Simulation summary

Task: estimate the rev-vdW-DF2 result for the reaction CHCHCHCHCCHC* + O* → CHCCHCHCCHC* + OH* on Ru(10-11) (remark: not checked against measurements).
Answer: reaction energy for separately adsorbed reactants and products 0.18 eV